We ran PBEsol on r2SCAN geometries on an interstitial Co atom in a-SiC:H with 42% H (charge -1, Fermi level at mid-gap, mean over cells' lowest sites) (remark: not checked against measurements; the glass is a bond-switching model; the glass settled further in some cells) and found that its formation energy in the Co-rich limit (bulk Co reference) is 1.37 eV and its incorporation energy relative to an isolated Co atom is -4.45 eV. When the reaction Si-Si + HF → Si-F + H-Si of one molecule with one Si-Si bond in hydrogenated amorphous silicon, with 10% H (modelled as H12Si108) (at one 2.43 Å bond picked for a low product, with the attacked Si bonded to 4 Si, and the leaving Si to 4 Si at angles of 62°, 91° and 119° to the bond) is calculated with PBE0-D3(BJ) on r2SCAN+rVV10 geometries (remark: not checked against measurements; a learned potential made the glass; some cells of the glass have a lower form), the pre-reaction complex (PRC) formation energy from the free gas molecule and the empty glass host is 0.03 eV. We ran r²SCAN on an isolated 1.1 nm thick (111) slab of rhodium metal (Fm-3m, #225) (5 atomic layers, with 8 O atoms/nm² adsorbed in an ordered layer on the top face, 300 K, current along [10-1], by projection on atomic spheres) (remark: magnetic here, unlike the bulk, perhaps spuriously; functionals differ widely on its moments) and found that its fraction of the ballistic conductance carried by the adsorbed O atoms is 1.2 %, its proportion of the total ballistic conductance G_bal in atomic plane 1, counting from the top is 17.7 %, its proportion of the total ballistic conductance G_bal in atomic plane 2, counting from the top is 19.8 %, its proportion of the total ballistic conductance G_bal in atomic plane 3, counting from the top is 18.1 %, its proportion of the total ballistic conductance G_bal in atomic plane 4, counting from the top is 21.0 % and its proportion of the total ballistic conductance G_bal in atomic plane 5, counting from the top is 22.2 %. We ran r2SCAN+rVV10 on a shorted capacitor of wurtzite AlN (0001) between IrAl(110) electrodes (8 cation planes thick, CsCl-type IrAl strained to fit the film, abrupt single-domain model) (remark: not checked against measurements; the electrode is strained by up to 5.8%) and found that its film-center-to-bulk ratio of out-of-plane polarization is 100 %. When wurtzite AlN alloyed with Ca and Ti at 8.33% and 8.33% of the cation sites, respectively ((0001) film at +3% biaxial strain, one quasi-random Al40Ca4Ti4N48 cell, single domain) is calculated with r²SCAN (remark: not checked against measurements), the elastic constant C11 is 296 GPa, the elastic constant C12 is 105 GPa, the elastic constant C13 is 110 GPa, the elastic constant C33 is 223 GPa and the elastic constant C44 is 116 GPa. We ran r²SCAN on interstitial oxygen in amorphous indium zinc oxide (In:Zn = 1:3) (charge -1, with O bonded to Zn at 1.94 Å, In at 2.14 Å, Zn at 2.27 Å, Zn at 2.28 Å) (remark: a learned potential made the glass; a lower form of another sort isn't counted) and found that its net atomic charge of that O from Bader analysis is -0.97 e. We ran HSE06 on r2SCAN geometries on an O atom (bonded to 2 In and 1 Ga; to 3 In and 1 Ga without the defect; 2.63 Å from the defect) at an O vacancy holding one H (charge -1; as H on metal; the missing O was bonded to 2 In and 2 Ga; nearest metals Ga at 2.0 Å, In at 2.2 Å, In at 2.4 Å, Ga at 2.5 Å and Ga at 3.3 Å) in amorphous In-Ga-O with In:Ga = 3:1 (remark: such values missed their lab check; a learned potential made the glass; it may ionize in a larger cell; metals trap two of the electrons, and in HSE06 such forms are almost never as stable as charge +1; includes a lasting rearrangement of the glass) and found that its ¹⁷O quadrupolar coupling constant C_Q is -3.53 MHz. When the gas-phase reaction ReEt(CO)5 → Re(CO)5 + Et is calculated with PBE0-D3(BJ), the BDE_298 is 199.6 kJ mol⁻¹ and the reaction entropy ΔSr (298 K, 1 bar) is 177 J/(mol K). When an In atom (bonded to 6 O at 2.09 to 2.43 Å) in amorphous In-Ga-O with In:Ga = 1:1 (defect-free, quenched sample 4) is calculated with HSE06 on r2SCAN geometries (remark: such values missed their lab check, which had only other elements; a learned potential made the glass), the ¹¹⁵In quadrupole coupling C_Q (eQV_zz/h) is -170 MHz. When gaseous Sb(NMe2) (name: (dimethylamido)antimony) is calculated with binary-encounter-Bethe (BEB) theory on Hartree-Fock orbitals with an ωB97M-V threshold (remark: not checked against measurements; a ground state's spin is unsure), the total electron-impact ionization cross section at 8 eV is 0.215 Å², the total electron-impact ionization cross section at 10 eV is 0.903 Å², the total electron-impact ionization cross section at 12 eV is 1.82 Å², the total electron-impact ionization cross section at 15 eV is 3.27 Å², the total electron-impact ionization cross section at 20 eV is 5.95 Å² and the total electron-impact ionization cross section at 30 eV is 9.63 Å². When the reaction HCN* → CN* + H* on Si-terminated C54-TiSi2(111) is calculated with harmonic transition-state theory on optB88-vdW//rev-vdW-DF2 (remark: the same calculation in rev-vdW-DF2 missed its lab check on barriers), the log₁₀ of the forward rate constant kf (s⁻¹) at 200 °C is -0.6, the log₁₀ of the forward rate constant kf (s⁻¹) at 300 °C is 1.9, the log₁₀ of the forward rate constant kf (s⁻¹) at 400 °C is 3.6 and the common logarithm of the reaction probability per molecule striking the surface from the gas at 300 °C is -1.2. We ran HSE06 on r2SCAN geometries on an O atom (bonded to 3 In and 1 Ga; 2.90 Å from the defect) at an O vacancy holding one H (charge -1; as H on metal; the missing O was bonded to 3 In and 1 Zn; nearest metals Ga at 1.6 Å, In at 1.7 Å, In at 2.4 Å, Zn at 3.0 Å and In at 3.6 Å) in amorphous phase of In-Ga-Zn-O with 2:1:1 cation stoichiometry (remark: such values missed their lab check; a learned potential made the glass; metals trap two of the electrons, and in HSE06 such forms are almost never as stable as charge +1) and found that its ¹⁷O quadrupolar coupling constant C_Q is 2.60 MHz.